Calculated properties

- TcBaTl2I8 (P-1, no. 2): r2SCAN+rVV10 absolute value of the spin moment μS at the Tc site (SOC included) 2.19 Bohr magnetons
- Ni8Sc2P (Amm2, no. 38): r²SCAN average Bader volume of Sc 10.7 Å³, average Bader volume of Ni 12.9 Å³, average Bader volume of P 15.3 Å³
- Al2Cu3PdZr2 (P3m1, no. 156): r²SCAN unscreened Drude plasma energy 3.12 eV, smallest principal Drude plasma energy ħω_p 1.92 eV, energy of the lowest-lying plasmon 14.35 eV, solar absorptivity of the opaque material 49 %, visible light transmittance of a 10 nm film 23 %, width of the hyperbolic frequency range 0.01 eV
- Sn2InNaBr6 (P1, no. 1), 119Sn Mössbauer spectroscopy: r2SCAN+rVV10 average isomer shift relative to CaSnO3 or SnO2 3.71 mm/s
- clinopyroxene ZnSiO3: r²SCAN bulk modulus B0 87 GPa [lab value: bulk modulus 75 GPa (clinopyroxene HT-C2/c)]
- Mn5OF11 (P1): r2SCAN+U total magnetic moment per atom 1.29 μB per atom
- GaMgAg2Te4 (I-4, no. 82): r2SCAN+rVV10 imaginary dielectric function ε2 (interband only) at 3 eV 2.7, imaginary dielectric function ε2 (interband only) at 5 eV 9.0
- Bi2O2S (C2/c, no. 15): r²SCAN principal component of the electric field gradient at the bismuth site -26.9 ×10²¹ V/m², (Vxx − Vyy)/Vzz at the Bi site 0.26, modulus of the bismuth nuclear quadrupole coupling e²Qq/h 274 MHz, max. NQR freq. (Bi) 45.5 MHz, principal component of the electric field gradient at the oxygen site -5.09 ×10²¹ V/m², (Vxx − Vyy)/Vzz at the O site 0.72